Rb$_{3}$InV$_{2}$O$_{8}$ [P$\bar{3}$m1] / r2SCAN meta-GGA / energy offset between the first and second valence bands 0.00 eV